Simulation summary

formula	case	method	remark	shift of the electron barrier (positive if the effective work function rises) [eV]
interstitial O in a stack of monoclinic ZrO2(010) sandwiched between TiN(001) electrodes	depth in electrode 4.1 Å (from interface 1), sheet density 9.2×10¹³ cm⁻²	hybrid DFT (HSE06)	one site in one model; the defect moves or rebonds away from this site; only metastable here; only its sign was checked against measurements	0.04
O vacancy in a stack of amorphous SiO2 sandwiched between Mo(110) electrodes, with an excess of 1.8 O per nm²	d = 1.7 Å from the electrode's outermost plane, interface 1, 2 Mo + 1 Si coordination, 8.9×10¹³ cm^-2	LAK	one site in one model; only metastable here; includes a wider rearrangement of the stack; only its sign was checked against measurements	0.15
interstitial N in a stack of amorphous SiO2 between TaN(001) electrodes with 4.0 more O per nm²	2.0 Å from the electrode's outer plane at interface 1, 8.0×10¹³ per cm²	DFT (r2SCAN)	one site in one model; includes a wider rearrangement of the stack; another form of the defect shifts it differently; only its sign was checked against measurements	0.33
O vacancy in an m-HfO2(010) stack contacted on both sides by Pt(111) electrodes	d = 2.1 Å from the electrode's outermost plane, interface 2, 3 Hf + 1 Pt coordination, 9.4×10¹³ cm^-2	DFT (PBEsol)	one site in one model; only its sign was checked against measurements	-0.29
Si on Al's site in a stack of amorphous Al2O3 between Mo(110) electrodes	3.1 Å from the electrode's outer plane at interface 1, in the amorphous Al2O3, at a site bonded to 4 O, 8.9×10¹³ per cm²	hybrid DFT (HSE06)	one site in one model; only its sign was checked against measurements	-0.33
interstitial oxygen in an m-HfO2(010) stack contacted on both sides by W(110) electrodes	interface #1, 1.7 Å from the electrode's outermost atomic layer, 9.4×10¹³/cm²	DFT (PBEsol)	one site in one model; only its sign was checked against measurements	0.07
Si on Mo's site in a stack of monoclinic HfO2(010) between Mo(110) electrodes with 5.6 more O per nm²	in the electrode's outer plane at interface 1, at a site bonded to 9 Mo + 2 O, 9.4×10¹³ per cm²	LAK	one site in one model; includes another atom's leaving its site; another form of the defect shifts it differently; includes a wider rearrangement of the stack; only its sign was checked against measurements	0.01
Al substituting for Hf in an orthorhombic Hf0.5Zr0.5O2 capacitor with TiN(111) electrodes and 5.6 additional O atoms per nm²	o-phase Hf0.5Zr0.5O2, distance to outer electrode plane 3.1 Å (interface 1), site CN = 7 (O), 6.3×10¹³ cm⁻²	LAK	one site in one model; the oxide holds a little charge at the Fermi level; only its sign was checked against measurements	0.14
oxygen vacancy in Ru(0001)/amorphous Al2O3/Ru(0001) capacitor stack	d = 2.1 Å from the electrode's outermost plane, interface 1, 2 Al + 1 Ru coordination, 10.5×10¹³ cm^-2	hybrid DFT (HSE06)	one site in one model; run without spin; only its sign was checked against measurements	-0.51
aluminum on hafnium's site in a stack of monoclinic HfO2(010) sandwiched between TiN(001) electrodes	distance to the outermost electrode plane 3.3 Å, interface 1, in HfO2 (monoclinic), coordination 7 O, sheet density 9.4×10¹³ cm⁻²	hybrid DFT (HSE06)	one site in one model; only its sign was checked against measurements	0.08
C replacing O in the Ti3AlC(001)/m-HfO2(001)/Ti3AlC(001) MIM stack	d = 1.5 Å from the electrode's outermost plane, interface 1, 2 Hf + 1 Ti coordination, 7.5×10¹³ cm^-2	hybrid DFT (HSE06)	one site in one model; the defect moves or rebonds away from this site; run without spin; only its sign was checked against measurements	0.17
extra H atom at an interstitial site in a stack of amorphous Al2O3 between TiN(001) electrodes	interface #1, 1.1 Å from the electrode's outermost atomic layer, 8.6×10¹³/cm²	hybrid DFT (HSE06)	one site in one model; only its sign was checked against measurements	-0.07